Simulation summary

A C atom (in a molecule with no bond to the surface; bonded to 3 H and N; one of 8 alike) of intact adsorbed Mo(NMe2)4 on SiO2 (amorphous, 4.1 surface OH per nm²) (at a coverage of 0.69/nm²) was studied in PBEsol ΔSCF on r2SCAN+rVV10 geometries (remark: its lab check passed, but had no case like this; one small patch, and a learned potential made the glass; the surface is metastable, as it has a lower form; at best metastable, as a reacted form is lower), where its C 1s binding energy (referenced to the vacuum level of the adsorbate-free surface, calibrated to one measured line) equals 290.78 eV.
Within RPBE ΔSCF on r2SCAN+rVV10 geometries, a C atom (in C6H18HfN3; bonded to 3 H and N; C-N 1.45 Å; one of 5 alike) of the adsorbed product of the step Hf(NMe2)4 → Hf(NMe2)3* + NMe2* on clean Ru(0001) (at a coverage of 0.99/nm²) (remark: its lab check passed, but had no case like this; the product may have lower forms; the hole is probably overscreened in this small cell; a charge-transfer final state, so the main line may lie higher) is found to have a C 1s binding energy (referenced to the Fermi level, calibrated to one measured line) of 286.34 eV.
Within HSE06 ΔSCF on r2SCAN+rVV10 geometries, a C atom (in C3H7Cl2Si; bonded to 3 H and C) of reacted Si(nPr)Cl3 (split into C3H7Cl2Si (on Hf and O) and Cl (on Hf)) on hydroxylated (-111) surface of monoclinic HfO2 with 2.3 terminal and 2.3 bridging OH groups per nm² (at a coverage of 0.76/nm²) (remark: its lab check passed, but had no case like this; other products may be lower) is found to have a C 1s binding energy (referenced to the vacuum level of the adsorbate-free surface, calibrated to one measured line) of 289.50 eV.